Calculated properties

## Ba₈Bi₁₅PO₄₈ in P312, no. 149, gap: HSE06, wavelength: 589, thickness: 500
r2SCAN with spin-orbit coupling, by independent particles and with the shift to HSE06's gap, at long wavelengths results
independent-particle refractive index with SOC in the long-wavelength limit: 2.00
zero-frequency IPA birefringence including spin–orbit interaction: 0.079

## ordered Cd₀.₅Zn₀.₅Te₀.₂₅Se₀.₇₅ in C2, no. 5, gap: G0W0, wavelength: 589, thickness: 500
r2SCAN with spin-orbit coupling, by independent particles and with the shift to G0W0's gap, at long wavelengths results
independent-particle refractive index with SOC in the long-wavelength limit: 2.51
zero-frequency IPA birefringence including spin–orbit interaction: 0.025